Task: estimate the transition-state theory on rev-vdW-DF2//r²SCAN+rVV10 result for the reaction MoCl5 → MoCl4* + Cl* at a full inhibitor layer of phenylphosphonic acid (bound by PhPO3H2 → PC6H6O3* + ½ H2; 2.0 per nm²) on bare Mo(110) slab (in-plane cell area 1.54 nm², pressure of the gas 10 Pa) (remark: not checked against measurements; each molecule is taken to wait as the bound ion; from a constrained structure, not a true saddle; the adsorbed precursor is ionized, so this holds only at about one per cell; the inhibitors move aside, over an unknown barrier; with estimated vibrations).
Answer: activation energy of the reaction from the adsorbed state, from the local Arrhenius slope at 400 °C 1.40 eV and log10 of the forward rate constant from the adsorbed state (s⁻¹) at 400 °C 1.5

Q: What does transition-state theory on ωB97M-V//r²SCAN+rVV10 give for the reaction [C7H17NO2Si]H* + Ru(EtCp)2 → [C7H17NO2Si]Ru(EtCp)* + EtCpH (Ru(EtCp)2 = bis(ethylcyclopentadienyl)ruthenium) at a full inhibitor layer of (3-aminopropyl)triethoxysilane (bound by APTES + H* → SiC7H18NO2* + C2H6O; 0.7 per nm²) on SiOCH model surface of methylated a-SiO2 (2.8 Si-CH3/nm², 1.4 OH/nm²) (in-plane cell area 1.45 nm², pressure of the gas 10 Pa) (remark: not checked against measurements; an unconfirmed saddle; one patch of a glass that a learned potential made; the slab may have a lower form; with estimated vibrations)?
A: The activation energy of the reaction from the adsorbed state, from the local Arrhenius slope at 250 °C is 2.64 eV, the log10 of the forward rate constant from the adsorbed state (s⁻¹) at 250 °C is -12.3 and the log10 of the reaction probability per impingement at T = 250 °C is -23.0.

Task: estimate the transition-state theory on rev-vdW-DF2//r²SCAN+rVV10 result for the reaction [C4H9S]* + HfI4 → I* + [C4H9S]HfI3 at a full inhibitor layer of butanethiol (bound by BuSH → C4H9S* + ½ H2; 6.1 per nm²) on bare W(110) slab (in-plane cell area 1.48 nm², pressure of the gas 10 Pa) (remark: not checked against measurements; an inhibitor lifts off the surface, over an unknown barrier; from a constrained structure, not a true saddle; with estimated vibrations).
Answer: activation energy of the reaction from the adsorbed state, from the local Arrhenius slope at 250 °C 4.06 eV, log10 of the forward rate constant from the adsorbed state (s⁻¹) at 250 °C -27.0 and log10 of the reaction probability per impingement at T = 250 °C -42.0

Q: What does transition-state theory on rev-vdW-DF2//r²SCAN+rVV10 give for the reaction [C4H9S]* + CoCp(CO)2 → C5H5* + [C4H9S]Co(CO)2 (CoCp(CO)2 = dicarbonyl(cyclopentadienyl)cobalt) at a full inhibitor layer of butanethiol (bound by BuSH → C4H9S* + ½ H2; 6.1 per nm²) on bare Cu(111) slab (in-plane cell area 1.48 nm², pressure of the gas 10 Pa) (remark: not checked against measurements; an inhibitor lifts off the surface, over an unknown barrier; from a constrained structure, not a true saddle; its electronic state is in doubt; with estimated vibrations)?
A: The activation energy of the reaction from the adsorbed state, from the local Arrhenius slope at 250 °C is 3.66 eV, the log10 of the forward rate constant from the adsorbed state (s⁻¹) at 250 °C is -22.7 and the log10 of the reaction probability per impingement at T = 250 °C is -37.6.

Q: What does transition-state theory on optB88-vdW//r²SCAN+rVV10 give for the reaction N-H* + HfCl4 → N-HfCl3* + HCl at a full inhibitor layer of butanethiol (bound by BuSH + NH2* → C4H9S* + NH3; 3.4 per nm²), less one molecule per cell, on Si(100)-(2×1), with one NH2 and one H on each dimer, and every NH2 on the same side of the row (1.18 nm² cell, gas at 10 Pa) (remark: not checked against measurements; from a constrained structure, not a true saddle; with estimated vibrations)?
A: The activation energy of the reaction from the adsorbed state, from the local Arrhenius slope at 250 °C is 1.52 eV, the log10 of the forward rate constant from the adsorbed state (s⁻¹) at 250 °C is -0.3, the common logarithm of the rate coefficient for the reverse process (per second) at 250 °C is 10.4 and the log10 of the reaction probability per impingement at T = 250 °C is -4.2.

Q: What does transition-state theory on r²SCAN+rVV10 give for the reaction O-H* + Y(MeCp)3 → O-Y(MeCp)2* + MeCpH (Y(MeCp)3 = tris(methylcyclopentadienyl)yttrium) at a full inhibitor layer of aniline (bound by aniline + OH* → C6H6N* + H2O; 4.2 per nm²) on non-crystalline HfO2 with 6.7 surface OH groups per square nanometer (in-plane cell area 1.19 nm², pressure of the gas 10 Pa) (remark: not checked against measurements; a surface atom is drawn up, over an unknown barrier; from a constrained structure, not a true saddle; one patch of a glass that a learned potential made; with estimated vibrations)?
A: The activation energy of the reaction from the adsorbed state, from the local Arrhenius slope at 250 °C is 3.26 eV, the lg(A/s⁻¹) for the forward reaction of the adsorbed reactant, T = 250 °C is 11.1, the log10 of the forward rate constant from the adsorbed state (s⁻¹) at 250 °C is -20.3 and the log10 of the reaction probability per impingement at T = 250 °C is -31.2.

Task: estimate the transition-state theory on r²SCAN+rVV10 result for the reaction Ru(EtCp)2 → C14H17Ru* + H* (by C-H scission, with the H going to the surface's O; Ru(EtCp)2 = bis(ethylcyclopentadienyl)ruthenium) at a full inhibitor layer of butanethiol (bound by BuSH → C4H9S* + ½ H2; 5.7 per nm²) on Ru(0001)-(2×2)-O (0.25 ML, hcp sites) (in-plane cell area 1.76 nm², pressure of the gas 10 Pa) (remark: not checked against measurements; from a constrained structure, not a true saddle; the inhibitors move aside, over an unknown barrier; with estimated vibrations).
Answer: activation energy of the reaction from the adsorbed state, from the local Arrhenius slope at 250 °C 4.73 eV, lg(A/s⁻¹) for the forward reaction of the adsorbed reactant, T = 250 °C 13.5, log10 of the forward rate constant from the adsorbed state (s⁻¹) at 250 °C -32.1 and log10 of the reaction probability per impingement at T = 250 °C -46.2

Q: What does transition-state theory on rev-vdW-DF2//r²SCAN+rVV10 give for the reaction Mo(CO)6 → Mo(CO)5* + CO* at a full inhibitor layer of 1,3-dimethylimidazol-2-ylidene (bound by IMe → C5H7N2* + ½ H2; 3.4 per nm²) on clean TiN(100) (in-plane cell area 1.78 nm², pressure of the gas 10 Pa) (remark: not checked against measurements; an unconfirmed saddle; its electronic state is in doubt; the adsorbed precursor is ionized, so this holds only at about one per cell; with estimated vibrations)?
A: The activation energy of the reaction from the adsorbed state, from the local Arrhenius slope at 250 °C is 0.64 eV, the log10 of the forward rate constant from the adsorbed state (s⁻¹) at 250 °C is 4.5 and the log₁₀ of the forward reaction rate per surface site (s⁻¹) at 250 °C, back reaction ignored is -2.0.

Q: What does transition-state theory on rev-vdW-DF2//r²SCAN+rVV10 give for the reaction Hf(NMe2)4 → C8H23HfN4* + H* (by C-H scission; Hf(NMe2)4 = tetrakis(dimethylamido)hafnium) at a full inhibitor layer of butanal (bound by butanal → C4H7O* + ½ H2; 6.1 per nm²) on bare Co(0001) slab (in-plane cell area 1.47 nm², pressure of the gas 10 Pa) (remark: not checked against measurements; a structure isn't fully relaxed; from a constrained structure, not a true saddle; the inhibitors move aside, over an unknown barrier; with estimated vibrations)?
A: The activation energy of the reaction from the adsorbed state, from the local Arrhenius slope at 250 °C is 5.38 eV, the log10 of the forward rate constant from the adsorbed state (s⁻¹) at 250 °C is -41.9 and the log10 of the reaction probability per impingement at T = 250 °C is -57.2.

Task: estimate the transition-state theory on HSE06-D3(BJ)//r²SCAN+rVV10 result for the reaction O-H* + MoCl5 → O-MoCl4* + HCl at a full inhibitor layer of FC6H4NH2 (bound by FC6H4NH2 + OH* → C6H5NF* + H2O; 3.6 per nm²), less one molecule per cell, on non-crystalline Al2O3 with 7.2 surface OH groups per square nanometer (in-plane cell area 1.11 nm², pressure of the gas 10 Pa) (remark: not checked against measurements; one patch of a glass that a learned potential made; the slab has a lower form; with estimated vibrations).
Answer: activation energy of the reaction from the adsorbed state, from the local Arrhenius slope at 400 °C 1.30 eV, log10 of the forward rate constant from the adsorbed state (s⁻¹) at 400 °C 4.7 and log10 of the reaction probability per impingement at T = 400 °C -2.0

Q: What does transition-state theory on ωB97M-V//r²SCAN+rVV10 give for the reaction Co(C5H5)* + H2 → CoH(C5H5)* + H* (with that H on an atom that held the fragment) on amorphous Si3N4 with 4.3 NH2 and 4.3 NH per nm², carrying the product of N-H* + CoCp2 → N-Co(C5H5)* + CpH (1.16 nm² cell, gas at 10 Pa) (remark: not checked against measurements; a bond of the adsorbed molecule is much longer than in the gas; includes a rearrangement of the surface; its edge-sharing tetrahedra may be unusually reactive; one patch of a glass that a learned potential made; the precursor's own reaction is doubtful; the reference surface relaxed to a lower form; the slab has a lower form)?
A: The activation energy of the reaction from the adsorbed state, from the local Arrhenius slope at 250 °C is 0.68 eV, the log10 of the forward rate constant from the adsorbed state (s⁻¹) at 250 °C is 6.7 and the log₁₀ of the forward reaction rate per surface site (s⁻¹) at 250 °C, back reaction ignored is -2.2.

Q: What does transition-state theory on ωB97M-V//r²SCAN+rVV10 give for the reaction O-H* + MoF6 → O-MoF5* + HF on hydroxylated rutile SnO2(110), with 4.7 terminal OH and 4.7 bridging OH per nm² (1.29 nm² cell, gas at 10 Pa) (remark: r2SCAN+rVV10 missed its lab check on sticking probabilities; a lower path may exist; a proton moves first, over the path's highest saddle; includes a surface proton's move; other bonds change too; sensitive to the slab's thickness)?
A: The activation energy of the reaction from the adsorbed state, from the local Arrhenius slope at 250 °C is 0.34 eV and the log10 of the forward rate constant from the adsorbed state (s⁻¹) at 250 °C is 10.3.

Task: estimate the transition-state theory on optB88-vdW//r²SCAN+rVV10 result for the reaction O-H* + Ru(tmm)(CO)3 → O-Ru(CO)3(tmm·H)* (Ru(tmm)(CO)3 = tricarbonyl(trimethylenemethane)ruthenium) at a full inhibitor layer of aniline (bound by aniline + OH* → C6H6N* + H2O; 4.3 per nm²) on amorphous InGaZnO4 with 6.9 OH per nm² (1.16 nm² cell, gas at 10 Pa) (remark: not checked against measurements; from a constrained structure, not a true saddle; one patch of a glass that a learned potential made; the slab has a lower form; with estimated vibrations).
Answer: activation energy of the reaction from the adsorbed state, from the local Arrhenius slope at 250 °C 3.54 eV, log10 of the forward rate constant from the adsorbed state (s⁻¹) at 250 °C -21.3 and log10 of the reaction probability per impingement at T = 250 °C -32.9

Q: What does transition-state theory on optB88-vdW//r²SCAN+rVV10 give for the reaction MoCl5 → MoCl4* + Cl* at a full inhibitor layer of butylphosphonic acid (bound by BuPO3H2 → PC4H10O3* + H*; 2.8 per nm²), less one molecule per cell, on native oxide of Co metal (wurtzite CoO(0001) model, 5.7 bridging OH groups per nm²) (in-plane cell area 1.40 nm², pressure of the gas 10 Pa) (remark: not checked against measurements; from a constrained structure, not a true saddle; its electronic state is in doubt; this method nearly closes the oxide's gap; with estimated vibrations)?
A: The activation energy of the reaction from the adsorbed state, from the local Arrhenius slope at 400 °C is 0.15 eV, the log10 of the forward rate constant from the adsorbed state (s⁻¹) at 400 °C is 12.1 and the log₁₀ of the forward reaction rate per surface site (s⁻¹) at 400 °C, back reaction ignored is 4.1.

Task: estimate the transition-state theory on r²SCAN+rVV10 result for the reaction Si2H6 → SiH2(SiH3)* + H* on unpassivated, adsorbate-free p(2x2) Ge(100) with asymmetric surface dimers (in-plane cell area 1.28 nm², pressure of the gas 10 Pa) (remark: this method missed its lab check on sticking probabilities; a lower path may exist).
Answer: activation energy of the reaction from the adsorbed state, from the local Arrhenius slope at 250 °C 0.36 eV, lg(A/s⁻¹) for the forward reaction of the adsorbed reactant, T = 250 °C 11.4, log10 of the forward rate constant from the adsorbed state (s⁻¹) at 250 °C 7.9, common logarithm of the rate coefficient for the reverse process (per second) at 250 °C -1.1 and log₁₀ of the forward reaction rate per surface site (s⁻¹) at 250 °C, back reaction ignored 1.3

Task: estimate the transition-state theory on optB88-vdW//r²SCAN+rVV10 result for the reaction Mo(CO)2(NO)* + H2 → MoH(CO)2(NO)* + H* (with that H on an atom that held the fragment) on hydroxylated monoclinic ZrO2(-111), with 4.5 bridging OH per nm², carrying the product of O-H* + Mo(MeCp)(CO)2(NO) → O-Mo(CO)2(NO)* + MeCpH (in-plane cell area 1.33 nm², pressure of the gas 10 Pa) (remark: not checked against measurements; the reference surface relaxed to a lower form).
Answer: activation energy of the reaction from the adsorbed state, from the local Arrhenius slope at 250 °C 0.58 eV, log10 of the forward rate constant from the adsorbed state (s⁻¹) at 250 °C 3.8, common logarithm of the rate coefficient for the reverse process (per second) at 250 °C 1.9 and log₁₀ of the forward reaction rate per surface site (s⁻¹) at 250 °C, back reaction ignored -3.1

Q: What does transition-state theory on optB88-vdW//r²SCAN+rVV10 give for the reaction MoO2Cl2 → MoO2Cl* + Cl* at a full inhibitor layer of trimethoxy(propyl)silane (bound by Si(nPr)(OMe)3 → SiC6H15O3* + ½ H2; 1.8 per nm²) on bare Pt(111) slab (in-plane cell area 1.67 nm², pressure of the gas 10 Pa) (remark: not checked against measurements; from a constrained structure, not a true saddle; the top may be a constrained point on the way into the layer; with estimated vibrations)?
A: The activation energy of the reaction from the adsorbed state, from the local Arrhenius slope at 400 °C is 0.19 eV.

Q: What does transition-state theory on r²SCAN+rVV10 give for the reaction Mo(C6H6)(C6H5)* + H2 → Mo(C6H5)(H2)* + C6H6 (with the co-reactant's H-H bond parted) on Cu2O(100) with 5.6 bridging OH per nm² (a model of copper's native oxide), carrying the product of Mo(C6H6)2 → C12H11Mo* + H* (by C-H scission) (1.43 nm² cell, gas at 10 Pa) (remark: not checked against measurements; a higher saddle may lie on the way; a lower path may exist; an approximate top, which may be no true saddle; an unconfirmed saddle; the precursor's own reaction is doubtful; with estimated vibrations)?
A: The activation energy of the reaction from the adsorbed state, from the local Arrhenius slope at 250 °C is 1.45 eV, the lg(A/s⁻¹) for the forward reaction of the adsorbed reactant, T = 250 °C is 12.2, the log10 of the forward rate constant from the adsorbed state (s⁻¹) at 250 °C is -1.8 and the log10 of the reaction probability per impingement at T = 250 °C is -14.9.

Q: What does transition-state theory on rev-vdW-DF2//r²SCAN+rVV10 give for the reaction [C2H5O]* + MoO2Cl2 → Cl* + [C2H5O]MoO2Cl at a full inhibitor layer of ethanol (bound by EtOH + OH* → C2H5O* + H2O; 3.4 per nm²), less one molecule per cell, on Mo native oxide, modeled as a-MoO3 with 4.1 OH/nm² (in-plane cell area 1.46 nm², pressure of the gas 10 Pa) (remark: not checked against measurements; from a constrained structure, not a true saddle; one patch of a glass that a learned potential made; the constraint may raise the top; the products lie above the transition state; with estimated vibrations)?
A: The activation energy of the reaction from the adsorbed state, from the local Arrhenius slope at 400 °C is 0.62 eV, the log10 of the forward rate constant from the adsorbed state (s⁻¹) at 400 °C is 8.6 and the log10 of the reaction probability per impingement at T = 400 °C is -4.6.

Task: estimate the transition-state theory on rev-vdW-DF2//r²SCAN+rVV10 result for the reaction MoO2Cl2 → MoO2Cl* + Cl* at a full inhibitor layer of aniline (bound by aniline → C6H6N* + H*; 3.6 per nm²) on bare CoSi2(111) with the surface stacking sequence Si/Co/Si (in-plane cell area 1.10 nm², pressure of the gas 10 Pa) (remark: not checked against measurements; from a constrained structure, not a true saddle; the inhibitors move aside, over an unknown barrier; the top may be a constrained point on the way into the layer; with estimated vibrations).
Answer: activation energy of the reaction from the adsorbed state, from the local Arrhenius slope at 400 °C 0.92 eV, log10 of the forward rate constant from the adsorbed state (s⁻¹) at 400 °C 5.3, common logarithm of the rate coefficient for the reverse process (per second) at 400 °C 0.8 and log10 of the reaction probability per impingement at T = 400 °C -9.2

Task: estimate the transition-state theory on HSE06-D3(BJ)//r²SCAN+rVV10 result for the reaction O-H* + MoO2Cl2 → O-MoO2Cl* + HCl at a full inhibitor layer of 3-hexyne (bound by hexyne + H* → C6H11*; 2.7 per nm²) on amorphous WO3 with 4.1 OH per nm² (a model of tungsten's native oxide) (1.46 nm² cell, gas at 10 Pa) (remark: not checked against measurements; from a constrained structure, not a true saddle; one patch of a glass that a learned potential made; with estimated vibrations).
Answer: activation energy of the reaction from the adsorbed state, from the local Arrhenius slope at 400 °C 1.79 eV, log10 of the forward rate constant from the adsorbed state (s⁻¹) at 400 °C -1.6, common logarithm of the rate coefficient for the reverse process (per second) at 400 °C 6.8 and log10 of the reaction probability per impingement at T = 400 °C -14.3